Formula; Symmetry; System; Functional; Result
ScSbSe; No. 129; +1.5% [001] uniaxial strain; r²SCAN; lowest optical phonon frequency at Γ (imaginary shown as negative) 48.11 cm-1
CV2; No. 164; -; HSE06; lowest optical phonon frequency at Γ (imaginary shown as negative) 207.1 cm-1
ScSnSbTe4; R3m; +1% uniaxial strain along [0001]; r²SCAN+rVV10; lowest optical phonon frequency at Γ (imaginary shown as negative) 32.96 cm-1
Ca2PdAu; Fm-3m; -1% biaxial strain in the (110) plane; SOGGA; lowest optical phonon frequency at Γ (imaginary shown as negative) 56.76 cm-1
half-Heusler ZrNiGe; -; biaxially strained by +3% in the (001) plane, cell otherwise fixed; r²SCAN; lowest optical phonon frequency at Γ (imaginary shown as negative) 186.5 cm-1
TiMo; Cmme; -; GGA-PBEsol; lowest optical phonon frequency at Γ (imaginary shown as negative) 74.88 cm-1
Ta2C; P-31m; -; r²SCAN; lowest optical phonon frequency at Γ (imaginary shown as negative) 115.3 cm-1
NbS2; R-3m; -0.5% biaxial strain in the (0001) plane; r²SCAN+D3(BJ); lowest optical phonon frequency at Γ (imaginary shown as negative) 225.6 cm-1
ScZrSnN; No. 164; -; PET-OMAD-S (machine-learned potential); lowest optical phonon frequency at Γ (imaginary shown as negative) 59.43 cm-1
BaPt4Zn; F-43m; -; HSE06; lowest optical phonon frequency at Γ (imaginary shown as negative) 29.40 cm-1
wurtz-kesterite Ag2ZnSiS4; -; ε_biax = +1.5% in the (010) plane; r²SCAN; "lowest optical phonon frequency at Γ (imaginary shown as negative) 32.47 cm-1; mean high-frequency relative permittivity 5.786; static refractive index n(0) averaged over directions 2.405"
KPbSb; P63mc; -; GGA-PBEsol; lowest optical phonon frequency at Γ (imaginary shown as negative) 26.77 cm-1